## NaY2CuS4 [Cmcm]
PET-OMAD-S (machine-learned potential) results
bulk modulus: 58 GPa

## La₃YSe₄ [Pm-3m, #221]
PET-OMAD-S (machine-learned potential) results
bulk modulus: 64 GPa

## Sn4SiGe5 [R3m]
GFN1-xTB (tight binding) results
bulk modulus: 59 GPa

## ScPdZnAl [F-43m]
PBE results
bulk modulus: 109 GPa